{"formula": "Al3InGa2P3As3", "sg": "Cm", "case": "substitutional Si impurity at the P site (SiP) (site 1 of 2), sublattice concentration 1/9", "xc": "DFT (PBE)", "remark": "doubtful: it includes the strain energy of another functional's geometry", "energy of substitution [eV]": 1.9}
{"formula": "TiNb2CN2", "sg": "P-3m1", "case": "neutral Ti vacancy (VTi), supercell size: 24 atoms", "xc": "DFT (PBE)", "mean outward NN displacement Δr around the defect [Å]": 0.085, "largest displacement of a host atom [Å]": 0.095}
{"formula": "PbSb2Te4", "sg": "R-3m", "case": "substitutional Br impurity at the Te site (BrTe) (3-fold site), sublattice concentration 1/16", "xc": "r2SCAN+rVV10", "cell parameter a [Å]": 4.397, "c lattice constant [Å]": 41.90, "mean distance between the dopant and its 3 nearest neighbours [Å]": 3.062, "ΔV_atom/V_atom [%]": 0.204}
{"formula": "TiGeSi(100) surface", "sg": "Fdd2", "case": "4.9 Å thick", "xc": "DFT (PBEsol)", "density of states within about 0.4 eV of the Fermi energy [states/eV per atom]": 0.536}
{"formula": "Ti2NbN3", "sg": "I4/mmm", "case": "(001) surface, 19.2 Å film", "xc": "r2SCAN meta-GGA", "WF [eV]": 3.1}
{"formula": "In4TeSeS2", "sg": "Pm", "case": "sheet, 1 layer", "xc": "HSE06@PBE", "calculated band-gap energy [eV]": 2.1}
{"formula": "hexagonal ZnS", "experimental value": "band gap = 3.91 eV (2H, 2 K, gap at Gamma)", "xc": "HSE06@PBE", "calculated band-gap energy [eV]": 3.2}
{"formula": "B2NP(11-20) surface", "sg": "P3m1", "case": "4.3 Å thick", "xc": "optB88-vdW", "ionisation energy [eV]": 5.7}